Mg14CdZnO16 in P4/mmm | r2SCAN meta-GGA | E_f: -2.75 eV atom⁻¹
MgCu2Si in Cmcm | r2SCAN meta-GGA | E_f: -0.09 eV atom⁻¹
ScZr2Rh2 in Cmcm | r2SCAN meta-GGA | E_f: -0.72 eV atom⁻¹
Hf2VAl3 in R-3m | r2SCAN meta-GGA | E_f: -0.49 eV atom⁻¹